Simulation summary

gaseous MoOClBr, name: bromochlorooxomolybdenum by ωB97M-V//ωB97X-D3(BJ) -> ground-state multiplicity 3
slab model of the orthorhombic Pbcn HfO₂ (100) surface (free-standing, 5 cation layers), bare slab, Miller indices for a 4.9 × 5.7 × 5.2 Å cell by one-shot HSE06 on r2SCAN+rVV10 orbitals and geometries (remark: not checked against measurements; the k-mesh can miss a band edge) -> electron affinity E_vac − EC (bulk EC, avg. of both faces) 2.29 eV